Simulation summary

crystal  symmetry  theory  result
sodium silver chromium bromide (Na₂AgCrBr₆)  R3  r²SCAN+SOC  anisotropy energy E_ani -0.020 meV per magnetic atom
intermetallic V₄WMn₃  P4/mmm  r²SCAN+SOC  anisotropy energy E_ani -0.16 meV per magnetic atom
iron gallium silicide (Fe₆GaSi)  P4/mmm  r²SCAN+SOC  anisotropy energy E_ani -0.0099 meV per magnetic atom
cobalt rhodium arsenide (Co₃RhAs₄)  Pm  r²SCAN+SOC  anisotropy energy E_ani 0.0069 meV per magnetic atom
intermetallic Co₄Ni₈Pt  C2/m  r²SCAN+SOC  anisotropy energy E_ani 0.077 meV per magnetic atom
scandium manganese carbide (ScMn₃C)  Pm-3m  r²SCAN+SOC  anisotropy energy E_ani -0.097 meV per magnetic atom
intermetallic Cr₃Rh  Pm-3n  r²SCAN+SOC  anisotropy energy E_ani -0.25 meV per magnetic atom
Li1 Mn1 O4 P1  Cmcm  r²SCAN+SOC  anisotropy energy E_ani 0.020 meV per magnetic atom
intermetallic FePd₆Au₅  Cmmm  r²SCAN+SOC  anisotropy energy E_ani 0.12 meV per magnetic atom
ScFe2Pd8  C2/m  r²SCAN+SOC  anisotropy energy E_ani 0.19 meV per magnetic atom; magnetic anisotropy field HK 1.7 T
intermetallic Co₂Ni₅Pt  Immm  r²SCAN+SOC  anisotropy energy E_ani 0.20 meV per magnetic atom
intermetallic Fe₄Ni₃  P6/mmm  r²SCAN+SOC  anisotropy energy E_ani -0.19 meV per magnetic atom